DFT results

- Ba6BiSb2Br3 (space group C2/m): DFT (PBEsol) (remark: doubtful) direction-averaged hole mass mh (harmonic mean) 0.502 mₑ